{"compound": "FeBi₂PbO₆", "space_group": "R3", "system": "100% unlike-species pairs, R3 ordering", "method": "GGA-PBEsol", "mean atomic volume [A^3/atom]": 14.3}
{"compound": "CsRbMgFeH6", "space_group": "P3m1", "method": "HSE", "mean atomic volume [A^3/atom]": 15.8}